* bare Ru(0001) surface, Cl atom (in C3H7Cl2Si; bonded to Si, and to Ru of the surface; one of 2 alike) of reacted Si(nPr)Cl3 (split into C3H7Cl2Si (on Ru) and Cl (on Ru)), at a coverage of 0.99/nm²: r2SCAN+rVV10 (remark: other products may be lower) bond distance R(Cl–Si) 2.21 Å, Cl–Ru bond length to the surface 2.53 Å, height along the surface normal, measured from the adsorbate-free slab's topmost heavy atom 2.5 Å
* bare Si(100), with buckled dimers (p(2×2)), Cl atom (bonded to Si, and to Si of the surface) of intact adsorbed Si2Cl6, coverage 0.85 per nm²: r2SCAN+rVV10 (remark: at best metastable, as a reacted form is lower) bond distance R(Cl–Si) 2.34 Å, Cl–Si bond length to the surface 2.24 Å, height along the surface normal, measured from the adsorbate-free slab's topmost heavy atom 1.7 Å